DFT results

When P-3m1 Ag2F(10-10) on P42/mnm SnO2(101), fit 3 is calculated with r²SCAN+rVV10 (remark: this method failed a lab check: work of separation), the interfacial work of separation is 1.59 J/m^2.

We ran r²SCAN+rVV10 on the tetragonal LaOBr(001)/orthorhombic Sr<sub>3</sub>Sn<sub>2</sub>O<sub>7</sub>(100) interface and found that its interfacial work of separation is 0.376 J/m^2, its minimum distance across the interface d<sub>min</sub> is 3.18 Å and its interface dipole potential step ΔV is 0.158 eV.

When Fm-3m InTe(100) on P42/nmc ZrO2(100), fit 3 is calculated with r²SCAN+rVV10 with HSE06 band edges (remark: this method failed a lab check: a barrier's change between two metals on one substrate), the Schottky barrier to the conduction band is 1.68 eV and the Schottky barrier to the valence band is 4.01 eV.

When InSnTe2 (P4/mmm) is calculated with r²SCAN, the crystallographic density D<sub>x</sub> is 6.48 g/cm^3, the energy above the lowest-energy combination of other phases is 60 meV/atom, the cohesive energy per atom is 2.86 eV/atom and the DOS at E<sub>F</sub> is 0.44 per eV per atom.

When the Ga-terminated 211 MAX-structured Ti<sub>2</sub>GaC(0001)–W(110) interface is calculated with r²SCAN+rVV10, the interfacial work of separation is 4.72 J/m^2, the min(W<sub>sep</sub>, 2γ_metal) is 4.72 J/m^2, the angle of contact is 78.0 degrees and the equilibrium interface separation d<sub>eq</sub> is 2.12 Å.

When MoTeSe on ZrSSe is calculated with r²SCAN+rVV10 with HSE06 band edges, the E<sub>c</sub>(MoTeSe) - E<sub>c</sub>(ZrSSe) is 0.720 eV.

When P2/c InNbO4(110) on Ia-3 Y2O3(110) is calculated with r²SCAN+rVV10 with HSE06 band edges, the E<sub>v</sub>(InNbO<sub>4</sub>) - E<sub>v</sub>(Y<sub>2</sub>O<sub>3</sub>) is -0.286 eV and the E<sub>c</sub>(InNbO<sub>4</sub>) - E<sub>c</sub>(Y<sub>2</sub>O<sub>3</sub>) is -1.10 eV.

We ran r²SCAN+rVV10 with HSE06 band edges on the rhombohedral KErS<sub>2</sub>(10-14)/trigonal SiO<sub>2</sub>(10-10) heterojunction (remark: 4f levels left out) and found that its E<sub>v</sub>(KErS<sub>2</sub>) - E<sub>v</sub>(SiO<sub>2</sub>) is 2.16 eV and its E<sub>c</sub>(KErS<sub>2</sub>) - E<sub>c</sub>(SiO<sub>2</sub>) is -2.50 eV.

When the hexagonal CdS(0001)A/rhombohedral Ga<sub>2</sub>O<sub>3</sub>(0001) heterojunction is calculated with r²SCAN+rVV10 with HSE06 band edges, the E<sub>v</sub>(CdS) - E<sub>v</sub>(Ga<sub>2</sub>O<sub>3</sub>) is 1.46 eV and the E<sub>c</sub>(CdS) - E<sub>c</sub>(Ga<sub>2</sub>O<sub>3</sub>) is -0.980 eV.

When the Al(111)–single-layer PdSe<sub>2</sub> interface is calculated with r²SCAN+rVV10 with HSE06 band edges (remark: the sheet didn't stay whole; this method failed a lab check: a barrier's change between two contacts, against spectra), the Schottky barrier to the conduction band is 0.870 eV and the Schottky barrier to the valence band is 1.37 eV.

We ran r²SCAN+rVV10 on Os(0001) on LaInO3(001) (orthorhombic perovskite structure) and found that its equilibrium interface separation d<sub>eq</sub> is 1.49 Å.

When the cubic BeS(110)/rhombohedral KErTe<sub>2</sub>(10-14) heterojunction is calculated with r²SCAN+rVV10 with HSE06 band edges (remark: 4f levels left out), the E<sub>v</sub>(BeS) - E<sub>v</sub>(KErTe<sub>2</sub>) is -1.88 eV and the E<sub>c</sub>(BeS) - E<sub>c</sub>(KErTe<sub>2</sub>) is 0.553 eV.